HfMnF6 in R-3, rhombohedral, (10-10) facet, d_slab = 6.7 Å | PBEsol+DMFT | largest lasting moment of a d shell in the paramagnet 4.924 μB | largest instantaneous moment of a d shell 4.931 μB
GaMnB in Cmmm, orthorhombic, (110) facet, d_slab = 11.1 Å | PBEsol+DMFT | largest lasting moment of a d shell in the paramagnet 2.446 μB | largest instantaneous moment of a d shell 2.899 μB
Cu2ZnSiSe4 (copper zinc silicon selenide) in Pmn21, orthorhombic, Mn replacing Si, 1 out of 4 | PBEsol+DMFT | largest lasting moment of a d shell in the paramagnet 4.527 μB | largest instantaneous moment of a d shell 4.588 μB
Pt4Ag4Mn in Cm, monoclinic | PBEsol+DMFT | largest lasting moment of a d shell in the paramagnet 4.022 μB | largest instantaneous moment of a d shell 4.112 μB